Calculated properties

an O vacancy with added NH near the interface of SiO2 on the polar faces of 4H-SiC, 0.7 Å into the amorphous SiO2 from interface 2, the C face, (000-1), of 4H-SiC against SiO2 by TASK (remark: one site in one model; shallow levels aren't counted) → favoured charge state with the Fermi energy at the 4H-SiC VBM 1 e, most stable charge state when EF lies at the CBM of 4H-SiC 0.00 e